Computed values

r²SCAN+rVV10 predicts that ZrO2 in the tetragonal P42/nmc phase with 6.25% titanium substitution on the cation sublattice (+1% biaxial strain relative to the polar phase's (001) plane, lowest-energy orientation for this phase, one Zr30Ti2O64 SQS cell) (remark: the tetragonal cell is distorted, and is tetragonal only on average) has a mean atomic charge of Ti from Bader analysis of 2.34 e, a mean atomic charge of Zr from Bader analysis of 2.69 e and a mean atomic charge of O from Bader analysis of -1.34 e. r²SCAN+rVV10 gives Ti-doped monoclinic HfO2 (P21/c) with 12.5% of cation sites substituted (0% biaxial strain relative to the polar phase's (001) plane, lowest-energy orientation for this phase, one Hf28Ti4O64 SQS cell) a mean atomic charge of Ti from Bader analysis of 2.35 e, a mean atomic charge of Hf from Bader analysis of 2.72 e and a mean atomic charge of O from Bader analysis of -1.34 e.